Simulation summary

At the r²SCAN level, a Nb_Cd center in Cd1 Te1 (6.25% Nb) shows a unit-cell edge length a of 6.566 Å, a ⟨dNN⟩ (dopant site, 4-fold coordination) of 2.783 Å and a ΔV_atom/V_atom of 0.362 %.
At the r²SCAN level, a Na_Si center in Si2 Y1 (P6/mmm, No. 191) (4.17% Na) shows a unit-cell edge length a of 4.117 Å, a lattice constant c of 3.968 Å, a ⟨dNN⟩ (dopant site, 3-fold coordination) of 2.549 Å and a ΔV_atom/V_atom of 1.437 %.
At the r²SCAN level, Zr substituting for Ta (next to 7 Mo and 7 Ta) in Ta3Mo2 (R-3m) (1 in 21) shows a unit-cell edge length a of 4.538 Å, a lattice constant c of 14.32 Å, a ⟨dNN⟩ (dopant site, 14-fold coordination) of 3.020 Å and a ΔV_atom/V_atom of 0.578 %.
According to HSE, Ca4 Ni1 S6 (R-3c, No. 167) has a unit-cell edge length a of 10.96 Å, a lattice constant c of 13.50 Å, a ρ of 2.922 g/cm³, an average nearest-neighbor distance ⟨dNN⟩ of 2.507 Å and an average distance from Ca to its 6 nearest neighbors of 2.839 Å.
At the r²SCAN level, a Pd_Pt center (site 2 of 3) in La3 Pt4 (R-3, No. 148) (1 in 16) shows a unit-cell edge length a of 13.92 Å, a lattice constant c of 5.839 Å, a ⟨dNN⟩ (dopant site, 8-fold coordination) of 3.038 Å and a ΔV_atom/V_atom of -0.006 %.
At the r²SCAN level, a Re_Sb center in permingeatite (Cu3SbSe4) (1 in 4) shows a unit-cell edge length a of 5.631 Å, a lattice constant c of 11.22 Å, a ⟨dNN⟩ (dopant site, 4-fold coordination) of 2.357 Å and a ΔV_atom/V_atom of -1.751 %.
At the r²SCAN level, a Ta_Nb center in Mo3 Nb2 Ti1 (P4/mmm, No. 123) (1 in 8) shows a unit-cell edge length a of 3.201 Å, a lattice constant c of 9.574 Å, a ⟨dNN⟩ (dopant site, 8-fold coordination) of 2.776 Å and a ΔV_atom/V_atom of 0.006 %.
According to r²SCAN, MgMnCr4Se8 (F-43m) has a unit-cell edge length a of 10.69 Å.